r2SCAN+U run on TcCoSr2O6 [P-1] (remark: Some of its fitted couplings may be false, so none of these values can be relied on) finished: avg. spin mag. moment per Co (own + induced) = 3 μ_B, avg. spin mag. moment per Tc (own + induced) = 1 μ_B
r2SCAN+U run on beta-nickel oxalate finished: avg. spin mag. moment per Ni (own + induced) = 2 μ_B
DFT (r2SCAN) run on BaGaF6 [R-3m] finished: avg. spin mag. moment per F (own + induced) = 0.17 μ_B
DFT (r2SCAN) run on VSe3 [P21/m] finished: avg. spin mag. moment per V (own + induced) = 1.05 μ_B